Sr3YbRhO6 (space group #167) by r2SCAN meta-GGA -> net magnetic moment 0.00 μB per atom
ZnNiF4 (space group #65) by r2SCAN+U -> net magnetic moment 0.00 μB per atom
MnSc2O4 (space group Fd-3m) by r2SCAN+U -> net magnetic moment 0.00 μB per atom
AlCrO3 (space group #148) by r2SCAN+U -> net magnetic moment 0.00 μB per atom
Eu2H3Br (space group #164) by r2SCAN meta-GGA -> net magnetic moment 2.33 μB per atom
La3IrO7 (space group #63) by r2SCAN meta-GGA -> net magnetic moment 0.00 μB per atom
uranium trisilicide (space group #221) by r2SCAN meta-GGA -> net magnetic moment 0.00 μB per atom
orthorhombic perovskite SrTcO3 (space group #62) by r2SCAN meta-GGA -> net magnetic moment 0.00 μB per atom
L10 MnIr (space group #123) by r2SCAN meta-GGA -> net magnetic moment 0.00 μB per atom
Sr2CuO2Br2 (space group #139) by r2SCAN+rVV10 -> net magnetic moment 0.00 μB per atom
CaVF6 (space group #2) by r2SCAN+U -> net magnetic moment 0.12 μB per atom
Co(BF4)F (space group C2/c) by r2SCAN+U -> net magnetic moment 0.00 μB per atom